Computed values

InGaZnO₄ [P2/m], N–N complex (N_{O}–N_{O}), Ga and Zn ordered in rows, charge +2, spin 1, on the O site with 2 Ga and 2 Zn at a mean 1.99 Å and the O site with 3 In and 1 Zn at a mean 2.12 Å, about C1 symmetry, nucleus: Zn with 3 O at 1.89 to 2.02 Å and 2 N at 2.01 to 2.19 Å, 2.01 Å from the atom with the most spin; PBEsol on HSE06 geometries (remark: the ground state is unsure); quadrupole coupling eQVzz/h of ⁶⁷Zn: -28.5 MHz; net spin on the atom (in its Voronoi cell): 0.054 electrons
wurtzite ZnO [P63mc], Li on Zn's site next to a vacancy of Zn, charge -1, spin 1, about C1 symmetry, nucleus: Zn with 4 O at 1.94 to 2.00 Å, 5.33 Å from the atom with the most spin; DFT-HSE06; quadrupole coupling eQVzz/h of ⁶⁷Zn: 16.8 MHz; field-gradient asymmetry η: 0.45; net spin on the atom (in its Voronoi cell): 0.004 electrons; net s spin on the atom (in its PAW sphere): -0.005 electrons; net p spin on the atom (in its PAW sphere): -0.007 electrons; net d spin on the atom (in its PAW sphere): 0.015 electrons
α-Al2O3 [R-3c], Mg on Al's site next to Zn on Al's site, charge -1, spin 1/2, about C1 symmetry, nucleus: Zn with 6 O at 1.92 to 2.13 Å, part of the defect, 2.08 Å from the atom with the most spin; PBEsol on HSE06 geometries (remark: HSE06, which gave the structure, may spread the hole too far); quadrupole coupling eQVzz/h of ⁶⁷Zn: 26.9 MHz; net spin on the atom (in its Voronoi cell): 0.126 electrons
GaN, Zn–Mg complex (Zn_{Ga}–Mg_{Ga}), charge -1, spin 1/2, about C1 symmetry, nucleus: Zn with 4 N at 1.99 to 2.06 Å, part of the defect, 2.06 Å from the atom with the most spin; PBEsol on HSE06 geometries; quadrupole coupling eQVzz/h of ⁶⁷Zn: 20.3 MHz; net spin on the atom (in its Voronoi cell): 0.046 electrons
beta-Ga₂O₃, Zn–Ti complex (Zn_{Ga}–Ti_{Ga}), charge +1, spin 1/2, on the Ga site with 4 O at a mean 1.84 Å and the Ga site with 6 O at a mean 2.00 Å, about C1 symmetry, nucleus: Zn with 4 O at 1.90 to 1.99 Å, part of the defect, 1.99 Å from the atom with the most spin; DD-PBE0 on HSE06 geometries; quadrupole coupling eQVzz/h of ⁶⁷Zn: 21.5 MHz; net spin on the atom (in its Voronoi cell): 0.003 electrons
AlN, Zn–Ca complex (Zn_{Al}–Ca_{Al}), charge -1, spin 1/2, about Cs symmetry, nucleus: Zn with 4 N at 1.99 to 2.03 Å, part of the defect, 2.03 Å from the atom with the most spin; r2SCAN on HSE06 geometries; quadrupole coupling eQVzz/h of ⁶⁷Zn: 15.8 MHz; net spin on the atom (in its Voronoi cell): 0.023 electrons
rutile SnO₂, Zn atom occupying a Sn lattice site (Zn_{Sn}), charge -1, spin 1/2, about Cs symmetry, nucleus: Zn with 6 O at 2.01 to 2.28 Å, part of the defect, 2.28 Å from the atom with the most spin; PBEsol on HSE06 geometries; quadrupole coupling eQVzz/h of ⁶⁷Zn: 8.60 MHz; net spin on the atom (in its Voronoi cell): -0.004 electrons